LAK predicts that a 2D form of Sb4Se3Te3 (isotropic in-plane strain of +4.5%) has a mean electron effective mass of 0.15 electron masses.
DFT-PBEsol gives Cd5S3Se2 (space group R3m) (at 4 GPa) a mean electron effective mass of 0.09 electron masses.
DFT (LDA) predicts that Ga2B2N3As (space group P-6m2) has a mean electron effective mass of 0.16 electron masses.
DFT-r2SCAN gives orthorhombic Al4P3Sb (space group Amm2) a mean electron effective mass of 0.30 electron masses.
GLLB-SC predicts that rhombohedral Bi2STe2 (space group R3m) has a mean electron effective mass of 0.16 electron masses.
DFT-PBEsol predicts that tetragonal HfSi5N8 (space group I-4) has a mean electron effective mass of 0.82 electron masses.
DFT (LDA) gives monoclinic InGaSSe (space group Cm) a mean electron effective mass of 0.20 electron masses.
AM05 gives orthorhombic Au2O3 (auric oxide) (space group Fdd2) (uniaxial [001] strain of +1.6%) a mean electron effective mass of 0.97 electron masses.
DFT-PBE predicts that monoclinic potassium iron chromium oxide (KFeCr2O8) (space group C2/m) (+2% biaxial strain parallel to (001), zero out-of-plane strain) (remark: doubtful) has a mean electron effective mass of 1.19 electron masses.
DFT-PBE predicts that trigonal indium scandium nitride (InScN2) (space group P3m1) has a mean electron effective mass of 0.21 electron masses.
DFT-PBEsol predicts that trigonal LiAlS2 (lithium aluminum disulfide) (space group P3m1) has a mean electron effective mass of 0.26 electron masses.
LDA (VWN) gives rhombohedral silver scandium fluoride (AgScF4) (space group R-3m) a mean electron effective mass of 0.62 electron masses.
DFT-PBE gives rhombohedral lanthanum orthoferrite (remark: doubtful) a mean electron effective mass of 1.64 electron masses.
r2SCAN+D3(BJ) predicts that Ga2CS (space group R3m) has a mean electron effective mass of 0.33 electron masses.
DFT (LDA) gives trigonal Mo2SeTe3 (space group P3m1) (+1.5% biaxial strain parallel to (0001), zero out-of-plane strain) a mean electron effective mass of 0.80 electron masses.
DFT-PBE gives monoclinic HfSi2GeO8 (space group Cm) a mean electron effective mass of 0.53 electron masses.